Q: What does CHGNet 0.3.0 (machine-learned potential) give for WCs2OBr5 [#107] (remark: without LO-TO splitting)?
A: The highest Γ-point phonon frequency is 795 cm^-1.